Computed values

monoclinic C4H8N2OS (P2_1/c) by r2SCAN + SOC → valence-band spin splitting 0.00 meV, α (VB spin splitting) 0.00 eV Å, spin splitting Δ_CB 0.00 meV, SOC-induced spin-splitting parameter α (conduction band) 0.00 eV Å
Pd7Sn (Fm-3m) by r²SCAN → average Pd Bader charge -0.13 e, average Sn Bader charge 0.89 e
tetragonal Pd12Ti3Zr (P4/mmm) by r²SCAN → V/N 15 A^3/atom
monoclinic Hg3Cs2Br8 (C2/m) by r2SCAN+rVV10 → energy separation ΔE to the next valence band 0.03 eV